Compound & Space group & Functional & Result \\
\hline
Ag2Rh2TiS6 & C2/m & HSE & calculated VBM–CBM gap 1.1 eV \\
intermetallic CaLa$_{2}$Al$_{9}$ & R-3m, No. 166 & r²SCAN & spectral reflectance R(λ) at 450 nm 65 %; spectral reflectance R(λ) at 550 nm 66 %; spectral reflectance R(λ) at 633 nm 68 %; spectral reflectance R(λ) at 650 nm 68 % \\
intermetallic La$_{2}$RuCu$_{2}$ & C2/m, No. 12 & r²SCAN & ε$_{1}$ at 633 nm -0.08; optical dielectric constant (imaginary part, 633 nm) 23 \\
Sr9CaSi6 & I4/m & r²SCAN & spectral reflectance R(λ) at 450 nm 48 %; spectral reflectance R(λ) at 550 nm 47 %; spectral reflectance R(λ) at 633 nm 42 %; spectral reflectance R(λ) at 650 nm 40 % \\
Hf$_{2}$Pd$_{2}$Cu$_{2}$InGa & P-4m2, No. 115 & r²SCAN & 4p orbital population per Ga atom (occupied states) 2.7; centroid of the occupied Ga 4p PDOS (E$_{F}$ = 0) -3.25 eV \\
cesium copper neptunium sulfide (CsCuNpS$_{3}$) & Cmcm, No. 63 & r2SCAN+rVV10 shifted to the HSE06 gap & refractive index in the long-wavelength limit 2.41; high-frequency dielectric constant 5.81; 589 nm refractive index 2.76; Δn(λ → ∞) 0.366; Δn at 589 nm 0.694; direct optical absorption onset E$_{onset}$ at 1 μm⁻¹ 2.21 eV \\
Rb$_{2}$P$_{2}$S$_{6}$ & Immm, No. 71 & r2SCAN + spin-orbit coupling & spin splitting of the valence band 0.00 meV; linear-in-k valence-band spin-splitting parameter 0.00 eV Å; spin splitting of the conduction band 0.00 meV; SOC-induced spin-splitting parameter α (conduction band) 0.00 eV Å \\
intermetallic GaAl$_{3}$ & Pmmm, No. 47 & r²SCAN & average Bader volume per Ga atom 19.3 Å³; average Bader volume per Al atom 15.1 Å³ \\
C$_{10}$H$_{12}$N$_{2}$O$_{2}$S & P-1, No. 2 & HSE & calculated minimum direct band gap 4.38 eV; calculated band-gap energy (incl. SOC) 4.36 eV \\
AmAtF & P4/nmm, No. 129 & r2SCAN+rVV10 shifted to the HSE06 gap & RI at 589 nm (polarization ⊥ c) 2.43; real part of the refractive index for E ∥ c at 589 nm 2.30 \\
intermetallic V$_{3}$WMo$_{4}$ & P4/mmm, No. 123 & r²SCAN & ⟨ε$_{2}$^inter⟩ (800–2500 nm) 35 \\
BaCu2GaSn & P4/nmm & r²SCAN & N(E$_{F}$) 0.49 per eV per atom \\
Sc$_{4}$GeSiN$_{2}$ & P-6m2, No. 187 & r²SCAN & NN Sc–N separation 2.22 Å; NN Sc–Si separation 2.82 Å; NN Sc–Ge separation 2.86 Å \\
sodium tantalum oxide (NaTaO$_{2}$) & P6$_{3}$/mmc, No. 194 & r2SCAN shifted to the HSE06 gap & calculated optical absorption onset relative to E$_{g}$ 0.24 eV; direct optical absorption onset E$_{onset}$ at 10 μm⁻¹ 2.85 eV; α at 589 nm (direct transitions only) 0.00 per μm; η$_{max}$ of an ideal 0.5 μm thick solar cell (direct transitions only) 9.9 % \\
copper phosphide (Cu$_{5}$P) & Cmmm, No. 65 & r²SCAN & plasma frequency 6.46 eV; r.m.s. Fermi speed 7.83 ×10⁵ m/s; ρλ 9.66 ×10⁻¹⁶ Ω m²; min. plasma freq. 6.01 eV; largest principal plasma frequency 6.99 eV; resistivity × MFP along the best axis 8.41 ×10⁻¹⁶ Ω m² \\
intermetallic SrPdPtSn & R3m, No. 160 & r²SCAN & interband part of Im ε(ω) at a photon energy of 3 eV 5.3; interband part of Im ε(ω) at a photon energy of 5 eV 4.7 \\